Calculated properties

## tetragonal TiVMn2 (P4/mmm)
r²SCAN results
magnetisation μ0M: 0.21 T
spin polarisation P(EF): -67 %

## CrOBr2 (Immm)
r²SCAN+U+rVV10 results
magnetisation μ0M: 0.29 T
spin polarisation P(EF): 100 %

## orthorhombic Pd14AuTe (Amm2)
r²SCAN results
magnetisation μ0M: 0.11 T
spin polarisation P(EF): -31 %

## hexagonal BaEu6H2Si3B6O26 (P6mm)
r²SCAN results
magnetisation μ0M: 0.88 T

## NiAsSe (P21/c)
r²SCAN results
magnetisation μ0M: 0.038 T
spin polarisation P(EF): -8 %

## tetragonal Fe3Ir (I4/mmm)
r²SCAN results
magnetisation μ0M: 2.14 T
spin polarisation P(EF): -43 %

## trigonal BaMnP2Se8 (P-3)
r²SCAN+rVV10 results
magnetisation μ0M: 0.12 T
spin polarisation P(EF): 88 %

## triclinic Ce2CuBr8 (P1)
r²SCAN+rVV10 results
magnetisation μ0M: 0.032 T
spin polarisation P(EF): -33 %

## rhombohedral YTa2Fe9 (R-3m)
r²SCAN results
magnetisation μ0M: 1.28 T
spin polarisation P(EF): 8 %

## rhombohedral Sr4Th3UN8 (R-3m)
r²SCAN results
magnetisation μ0M: 0.052 T
spin polarisation P(EF): 45 %

## tetragonal ZrCo4Si2 (P4_2/mnm)
r²SCAN results
magnetisation μ0M: 0.77 T
spin polarisation P(EF): -23 %

## monoclinic ZrCrFe (C2/m)
r²SCAN results
magnetisation μ0M: 0.45 T
spin polarisation P(EF): 26 %

## trigonal FeTiRuO6 (P-31c)
r²SCAN+U results
magnetisation μ0M: 0.25 T

## monoclinic CoSn3Te (P2_1)
r²SCAN+rVV10 results
magnetisation μ0M: 0.009 T
spin polarisation P(EF): 11 %

## monoclinic Ba4PdBi (C2/c)
r²SCAN results
magnetisation μ0M: 0.017 T
spin polarisation P(EF): 1 %

## Tl2V3Br8 (C2/m)
r²SCAN+U+rVV10 results
magnetisation μ0M: 0.088 T

## cubic ScMnNi4 (F-43m)
r²SCAN results
magnetisation μ0M: 0.86 T
spin polarisation P(EF): -71 %

## tetragonal Pd15PtCu4 (P4/mmm)
r²SCAN results
magnetisation μ0M: 0.11 T
spin polarisation P(EF): -19 %

## tetragonal NiIr4ZnGa2 (P4/mmm)
r²SCAN results
magnetisation μ0M: 0.22 T
spin polarisation P(EF): -37 %

## tetragonal Cs3MoF7 (P4/mbm)
r²SCAN+U results
magnetisation μ0M: 0.10 T

## monoclinic MnP5O15 (P2_1/m)
r²SCAN+U+rVV10 results
magnetisation μ0M: 0.17 T

## monoclinic NiMn5Cl12 (C2/m)
r²SCAN+U+rVV10 results
magnetisation μ0M: 0.38 T

## tetragonal Na2NpGeO6 (P4_2/m)
r²SCAN+U results
magnetisation μ0M: 0.084 T

## YSc (Pmma)
r²SCAN results
magnetisation μ0M: 0.28 T
spin polarisation P(EF): -5 %

## rhombohedral Ce4Pa3UN8 (R-3m)
r²SCAN results
magnetisation μ0M: 0.035 T
spin polarisation P(EF): -6 %

## rhombohedral TaNb(PO4)3 (R3c)
r²SCAN results
magnetisation μ0M: 0.048 T

## NaMn3O8 (C2/m)
r²SCAN+U results
magnetisation μ0M: 0.47 T
spin polarisation P(EF): 100 %

## trigonal HfTa3Mn8 (P3m1)
r²SCAN results
magnetisation μ0M: 0.35 T
spin polarisation P(EF): 22 %

## CeAuAl (Pnma)
r²SCAN results
magnetisation μ0M: 0.21 T
spin polarisation P(EF): 10 %

## tetragonal LaSc5In4 (P4/mmm)
r²SCAN results
magnetisation μ0M: 0.006 T
spin polarisation P(EF): -13 %

## trigonal CaAlOsO6 (P-31c)
r²SCAN results
magnetisation μ0M: 0.11 T
spin polarisation P(EF): 100 %

## orthorhombic WCoRu (Ima2)
r²SCAN results
magnetisation μ0M: 0.15 T
spin polarisation P(EF): 13 %